DFT results

According to RPBE, the (101) ScCoSn surface (space group Pnma, no. 62) (remark: on (101), N next to Co and Sc, H to Co) has a barrier to splitting adsorbed NH3 in RPBE of 0.75 eV and a transition-state energy for splitting NH3 in RPBE of -0.057 eV.
At the RPBE level, the (001) surface of TiNbB2 (space group Amm2) (remark: on the Nb side of (001), next to Nb) shows a barrier to splitting adsorbed NH3 in RPBE of 0.61 eV, a transition-state energy for splitting NH3 in RPBE of -0.1 eV and an energy of NH3's fragments side by side in RPBE of -1.86 eV.